1. amorphous InGaZnO4, O atom (bonded to 2 In, 1 Ga and 1 Zn; 2.49 Å from the defect) at an O vacancy holding two H (charge +2; as one H on metal and a hydroxyl; the missing O was bonded to 2 In, 1 Ga and 1 Zn; nearest metals Ga at 2.0 Å, In at 2.2 Å, Zn at 2.5 Å, In at 2.5 Å and Zn at 3.2 Å): HSE06 on r2SCAN geometries (remark: such values missed their lab check; a learned potential made the glass) electric quadrupole coupling constant C_Q of the O-17 nucleus -1.06 MHz